DFT results

| Crystal | System | Method | Remark | Shortest bond from adsorbate Ru to surface Ti [Å] | Shortest bond from adsorbate C to surface Ti [Å] | Shortest bond from adsorbate Ru to surface Si [Å] | Shortest bond from adsorbate H to surface Ti [Å] | Largest Δr(Ru–C) upon adsorption [Å] | Largest change in C-C bond length on adsorption [Å] |
|---|---|---|---|---|---|---|---|---|---|
| RuCp2 adsorbed on bare C54-TiSi2(001) | molecularly adsorbed at 0.64 per nm² | r2SCAN+rVV10 | partly dissociated, with a bond stretched by over 18%; the thin slab distorts; the surface is metastable, as it has a lower form | 2.82 | 2.39 | 2.34 | 1.90 | 1.819 | -0.071 |